First-principles data

crystal & symmetry & method & result \\
\hline
Pd6MnV & P4/mmm, tetragonal & DFT (PBEsol) & lowest optical-branch frequency at the BZ center (negative for an imaginary mode) 71.49 cm⁻¹ \\
InGa2P3 & P3m1, trigonal & HSE06@PBE & computed band gap 1.67 eV \\